First-principles data

Formula	Space group	System	Theory	Remark	Result
orthorhombic W$_4$TaZrV$_2$Si$_4$	Amm2	-	PET-MAD-S 1.6 (machine-learned potential)	-	compression modulus 209 GPa
monoclinic V$_4$Cu$_5$O$_{12}$ (vanadium copper oxide)	C2/c	-	MACE-MPA-0 (machine-learned potential)	without LO-TO splitting	ω$_{max}$(Γ) 559 1/cm
tetragonal Ru$_2$NiAl$_2$ intermetallic	I4mm	-	PET-OMat-S (machine-learned potential)	-	elastic stiffness coefficient c$_{44}$ 122.0 GPa; Hill-averaged Poisson ratio 0.306; longitudinal acoustic velocity (polycrystalline average) 6.192 km s⁻¹; polycrystalline transverse sound velocity 3.271 km s⁻¹; elastic Debye temperature θ$_D$ 462.0 K
monoclinic HfCu$_5$Au$_4$ intermetallic	C2/m	-	SevenNet-0 (machine-learned potential)	without LO-TO splitting	ω$_{max}$(Γ) 188 1/cm
monoclinic K$_3$AsP$_2$	C2/c	-	DFT-HSE06	-	calculated direct band gap 1.216 eV
rhombohedral Pd$_{14}$Ni$_6$Sb$_7$ (palladium nickel antimonide)	R$\bar{3}$	-	DFT-PBE	-	net spin moment 0.00 Bohr magnetons per atom
Sr2Cu3O5	Cmmm	+2% biaxial strain in the (010) plane, other dimensions held	MACE-MPA-0 (machine-learned potential)	-	energy difference ΔE with respect to the unstrained lattice 6.788 meV atom⁻¹; average in-plane normal stress (+ tensile, − compressive) 3.820 GPa
SnGeSe3	P-31m	-	rMS-RPBEl	doubtful: it includes the strain energy of another functional's geometry	formation enthalpy -0.22 eV/atom
tetragonal FeAl$_4$ intermetallic	I4/m	-	DFT-PBEsol	-	calculated band gap 0.00 eV
tetragonal Al$_4$GaN$_5$ (aluminum gallium nitride)	I$\bar{4}$m2	-	DFT-r2SCAN	-	electron effective mass m* 0.38 mₑ
NaBaHgBi	F-43m	-	DFT-r2SCAN	-	formation enthalpy -0.75 eV/atom
orthorhombic Zr$_3$TiSe$_8$ (zirconium titanium selenide)	Imm2	-	N12	doubtful: it includes the strain energy of another functional's geometry	formation enthalpy -1.02 eV/atom
tetragonal ZrGe$_2$ (zirconium digermanide)	P4/nmm	-	DFT (LDA)	-	mean density of states in a window of roughly ±0.2 eV centred on E$_F$ 0.852 states/eV per atom
monoclinic Mn$_3$Pd$_{11}$ intermetallic	C2/m	-	DFT-PBEsol	-	net spin moment 1.01 Bohr magnetons per atom
In2PdAu3Sn3	P3m1	-	SevenNet-l3i5 (machine-learned potential)	-	formation enthalpy -0.21 eV/atom
monoclinic AlNi$_2$Cu$_5$ intermetallic	C2/m	at 10 GPa	DFT-r2SCAN	-	atomic volume 10.8 A^3/atom
trigonal InAlWSe$_6$ (indium aluminum tungsten selenide)	P$\bar{3}$1c	-	PET-MAD-S 1.6 (machine-learned potential)	-	compression modulus 67 GPa
Y2AsSb	P-6m2	-	SOGGA	doubtful: it includes the strain energy of another functional's geometry	formation enthalpy -1.27 eV/atom
C3Cl3N3	C2/c	at 8 GPa	HSE06+D3	doubtful	hole eff. mass (directional harmonic avg.) 1.312 mₑ
monoclinic Si$_5$C	P2/m	-2.25% biaxial strain in the (001) plane	Tersoff (force field)	-	atomic volume 15.6 A^3/atom
monoclinic Cs$_4$MgCdSi$_2$ (cesium magnesium cadmium silicide)	C2/m	-	PBEsol0	-	calculated direct band gap 1.329 eV
monoclinic In$_4$Pd$_6$SnPb intermetallic	C2/m	-	DFT-r2SCAN	-	mean density of states in a window of roughly ±0.4 eV centred on E$_F$ 0.297 states/eV per atom
tetragonal V$_6$Ga$_2$C (vanadium gallium carbide)	I4/mmm	-	PET-MAD-S 1.6 (machine-learned potential)	-	isotropic shear modulus μ (Hill approximation) 73.85 GPa; E$_{VRH}$ 194.6 GPa; elastic stiffness coefficient c$_{11}$ 256.6 GPa; elastic stiffness coefficient c$_{12}$ 174.1 GPa; elastic stiffness coefficient c$_{13}$ 133.1 GPa; elastic stiffness coefficient c$_{33}$ 221.2 GPa
rhombohedral LiIr$_2$AgO$_6$ (lithium iridium silver oxide)	R3	-	mBEEF	-	atomic volume 10.6 A^3/atom
monoclinic Ta$_2$TiO$_6$ (tantalum titanium oxide)	Cm	-	r2SCAN-L	doubtful: it includes the strain energy of another functional's geometry	configurational energy relative to the ordered C2/m structure containing 67% unlike pairs 0.064 meV atom⁻¹
monoclinic GaBr$_2$ (digallium tetrabromide)	C2/m	at 1.5 GPa	DFT-HSE06	-	strong-absorption onset (α = 10 μm⁻¹) 3.879 eV; spectral reflectance at 589 nm 13.34 %; n(589 nm) 2.151; extinction coefficient k at 589 nm 0.000; n(193 nm) 2.211; extinction coefficient k at 193 nm 1.124
Na2MnF4	Fmmm	-	DFT-PBEsol	doubtful	hole eff. mass (directional harmonic avg.) 5.289 mₑ
Mn3Ni7	C2/m	-	DFT-HSE06	not the ground state; doubtful: it includes the strain energy of another functional's geometry	formation enthalpy -0.21 eV/atom
CaRuN3	Cmcm	-	DFT-HSE06	-	calculated band gap 0.00 eV
tetragonal Pb$_4$MgS$_5$ (lead magnesium sulfide)	I4	-	DFT-HSE06	-	formation enthalpy -0.72 eV/atom
MnFe2Al	F-43m	-	DFT-r2SCAN	not the ground state	elastic Debye temperature θ$_D$ 458.2 K
rhombohedral lanthanum aluminium oxide	R$\bar{3}$c	+3.6% shear strain between [1-100] and [11-20]	MGGAC	-	electron effective mass m* 0.64 mₑ